Computed values

Within DFT-PBEsol, a substitutional cobalt impurity at the copper site in Cu2Cr3TaS8 (P2/m, No. 10) (1 in 4) (remark: not the ground state; doubtful) is found to have a density of electronic states g(E) within roughly 0.4 eV on either side of the Fermi level of 0.400 states/eV per atom, a degree of spin polarisation around E_F of 28.60 %, a total magnetization of the cell of 15.67 μB and a maximum local spin moment of 2.515 μB.